| compound | symmetry | method | remark | result |
|---|---|---|---|---|
| In$_4$TiZr$_3$Sc$_4$ | C2/m | DFT (r2SCAN) | doubtful: the reference from which the result counts may be unsound | mixing energy relative to ScZrIn and ScTiIn in the P63/mmc structure -13.72 meV atom⁻¹ |
| In$_4$Ti$_3$ZrSc$_4$ | C2/m | DFT (PBEsol) | - | mixing energy relative to ScZrIn and ScTiIn in the P63/mmc structure 3.551 meV atom⁻¹; Hill-averaged Poisson ratio 0.277; longitudinal wave velocity of the polycrystalline aggregate 5.028 km s⁻¹; polycrystalline transverse sound velocity 2.794 km s⁻¹; Debye temperature (elastic) 338.0 K |